When an Ag₇Al₃(11-2) slab in C2/m is calculated with r²SCAN, the surface energy is 0.92 J m-2.